Simulation summary

Calculations on a (112̄0)-oriented surface of ordered Sc₀.₅Al₀.₅N [P3m1] (6.7 Å film) with DFT (PBE) (remark: doubtful: it includes the strain energy of another functional's geometry) yield a surface energy of 1.53 J/m2.
With r2SCAN meta-GGA, we obtain for the (10-10) surface of V2N3 [P-3m1] (7.2 Å film) (remark: doubtful: it includes the strain energy of another functional's geometry) a surface energy of 2.23 J/m2.
With SevenNet-0 (machine-learned potential), we obtain for a (001)-oriented surface of IrPd₂NiGe₂ [P4̄m2] (6.4 Å film) a surface energy of 0.94 J/m2.
With r2SCAN meta-GGA, we obtain for a (0001)-oriented surface of WSn₂ [P6₂22] (10.0 Å film) a surface energy of 1.00 J/m2.
With DFT-LDA, we obtain for a (0001)-oriented surface of A-type La₂O₃ (6.0 Å film) (remark: doubtful: it includes the strain energy of another functional's geometry) a surface energy of 0.94 J/m2.
Calculations on a (110)-oriented surface of Ir₄ZnAlB₄ [C2/m] (8.5 Å film) with PET-OMat-S (machine-learned potential) yield a surface energy of 1.81 J/m2.
Calculations on the (001) surface of RuPt4 [Immm] (13.8 Å film) with PET-OMat-S (machine-learned potential) yield a surface energy of 1.84 J/m2.
With DFT (PBEsol), we obtain for a (100)-oriented surface of AlVO₄ [I4̄m2] (7.4 Å film) a surface energy of 0.37 J/m2.
With DFT (PBE), we obtain for a (100)-oriented surface of CaAg₂P₂ [I4/mmm] (8.4 Å film) a surface energy of 0.71 J/m2.
With DFT (PBE), we obtain for the (010) surface of Pt2GeSi [Pmc21] (6.1 Å film) a surface energy of 1.57 J/m2.
Calculations on a (112̄0)-oriented surface of 1T-NiTe₂ [P3̄m1] (3.9 Å film) with DFT (PBE) yield a surface energy of 0.38 J/m2.
With DFT (PBEsol), we obtain for a (001)-oriented surface of rock salt ScSe (10.9 Å film) (remark: doubtful: it includes the strain energy of another functional's geometry) a surface energy of 0.51 J/m2.
In the lab, Ag (Fm-3m) shows a mean surface energy of 1.14 J/m² (crystal-vapor). Calculations on a (111)-oriented surface of Ag (12.0 Å film) with WC (remark: doubtful: it includes the strain energy of another functional's geometry) yield a surface energy of 1.02 J/m2.
With MACE-MPA-0 (machine-learned potential), we obtain for a (100)-oriented surface of ordered W₀.₅Mo₀.₅N [Imm2] (7.1 Å film) a surface energy of 2.13 J/m2.
With DFT (PBEsol), we obtain for a (100)-oriented surface of CaCo₂P₂ [I4/mmm] (3.8 Å film) a surface energy of 1.62 J/m2.
Measurements on ZrO2 (monoclinic, P21/c) find a mean surface energy of 3.4 J/m² (surface enthalpy, anhydrous surface, averaged over facets, calorimetry on nanoparticles). Calculations on a (100)-oriented surface of polar orthorhombic ZrO₂ (7.9 Å film) with DFT (PBE) (remark: doubtful: it includes the strain energy of another functional's geometry) yield a surface energy of 1.09 J/m2.
Calculations on the (100) surface of cristobalite-type BAsO4 [I-4] (4.6 Å film) with SevenNet-0+D3(BJ) (machine-learned potential) yield a surface energy of 1.52 J/m2.
Calculations on a (110)-oriented surface of SrCaPBr [P4/mmm] (9.2 Å film) with r2SCAN meta-GGA (remark: doubtful: it includes the strain energy of another functional's geometry) yield a surface energy of 0.32 J/m2.
With DFT (PBEsol), we obtain for a (010)-oriented surface of Cu₂Al₃ [C2/m] (17.5 Å film) a surface energy of 1.25 J/m2.
With r2SCAN meta-GGA, we obtain for a (0001)-oriented surface of ZnAg₃ [P6₃/mmc] (9.3 Å film) a surface energy of 0.89 J/m2.
Calculations on the (11-20) surface of hexagonal FeSe [P63/mmc] (7.7 Å film) with DFT-LDA (remark: doubtful: it includes the strain energy of another functional's geometry) yield a surface energy of 1.50 J/m2.
Calculations on a (010)-oriented surface of GeSi₂N₄ [P2₁/m] (7.4 Å film) with SevenNet-0 (machine-learned potential) yield a surface energy of 2.32 J/m2.
Calculations on a (001)-oriented surface of monoclinic InTaO₄ (10.3 Å film) with r2SCAN meta-GGA yield a surface energy of 1.53 J/m2.
Calculations on a (100)-oriented surface of ordered Hf₀.₅Ti₀.₅O₂ [P4̄2₁m] (9.4 Å film) with DFT (PBEsol) yield a surface energy of 1.03 J/m2.